Simulation summary

| Crystal | Space group | Case | Method | Substitution energy [eV] |
|---|---|---|---|---|
| inverse Heusler CoFe2Si | F-43m | nickel substitutional on cobalt (Ni_Co), 1 in 8 | SevenNet-l3i5 (machine-learned potential) | 0.21 |